Simulation summary

With r²SCAN, we obtain for Ti$_{4}$Al$_{2}$Te [P4/nmm, no. 129] a calculated band gap of 0.00 eV. With r²SCAN, we obtain for Y$_{2}$HfSnW$_{2}$O$_{12}$ [Pc, no. 7] a calculated band gap of 0.91 eV. With G0W0 with spin-orbit coupling, we obtain for Sn3SiO5 [Cc] a calculated band gap of 2.77 eV. With r²SCAN, we obtain for Ni$_{8}$PdPt$_{3}$Ir$_{4}$O$_{32}$ [Pmm2, no. 25] a calculated band gap of 0.00 eV. Calculations on Al$_{3}$PS$_{3}$ [Pmn2$_{1}$, no. 31] with HSE06 yield a calculated band gap of 2.63 eV. Calculations on ordered AlSb$_{0.5}$As$_{0.5}$ [P-4m2, no. 115] with an optimally tuned hybrid with spin-orbit coupling yield a calculated band gap of 1.35 eV. With HSE06, we obtain for MoTe$_{6}$O$_{6}$F$_{30}$ [P-1, no. 2] a calculated band gap of 4.31 eV. Calculations on B8 barium oxide with HSE06 yield a calculated band gap of 3.81 eV. Measurements on BaO (Fm-3m) find a band gap of 3.8 eV.